Calculated properties

| Formula | Space group | System | Functional | Remark | Relative energy vs. Pm ordering [meV/atom] |
|---|---|---|---|---|---|
| ordered InTe0.25S0.75 | C2/m, monoclinic | Cm order with 0% unlike pairs | HSE06 | doubtful: it includes the strain energy of another functional's geometry | 16.75 |